Calculated properties

At the dielectric-dependent PBE0 level, an a-Sc0.9Ga0.1O1.5/4H-SiC stack (remark: a learned potential made the glass) shows a calculated insulator bandgap Eg of 5.910 eV. According to HSE06, an AlSb(110)/InGaSb2(100) [zincblende (110)] heterostructure, fit 3 (remark: this method missed its lab check) has a valence band step from InGaSb2 to AlSb of -0.55 eV and a conduction band step from InGaSb2 to AlSb of 0.89 eV.